DFT results

Formula, Space group, Theory, Distance between the nearest molybdenum and oxygen atoms [Å], Distance between the nearest lithium and oxygen atoms [Å], Distance between the nearest sodium and oxygen atoms [Å]
triclinic Mo2LiNa3O6, No. 2, r²SCAN+U, 1.99, 2.18, 2.28